When Heusler Co2MnGa (biaxially strained by -1% in the (111) plane) is calculated with HSE06 (remark: doubtful), the lowest Γ-point phonon frequency excluding acoustic modes (imaginary reported as negative) is 179.9 cm⁻¹. When cubic BaFeO3 (Pm-3m, #221) (biaxially strained by -2.25% in the (001) plane) is calculated with HSE06, the calculated band-gap energy is 0.00 eV. We ran PBEsol on rhombohedral Y2Ir3Ga (R-3m, #166) and found that its average volume per atom is 17.5 Å^3/atom. We ran PET-MAD-S 1.6 (machine-learned potential) on Ba2N2F (C2/c) and found that its average volume per atom is 21.4 Å^3/atom.